{"compound": "Al3In4Sb7", "space_group": "Imm2", "system": "substitutional Pb on the In site (Pb_In) (site 2 of 2), 1 of 8 replaced", "method": "r2SCAN+rVV10+SOC", "calculated HOMO-LUMO gap [eV]": 0.000}
{"compound": "IrRh5S8", "space_group": "I-4m2", "system": "neutral C at an interstitial site (C_i), 28 atoms per supercell", "method": "DFT (r2SCAN)", "calculated HOMO-LUMO gap [eV]": 0.000}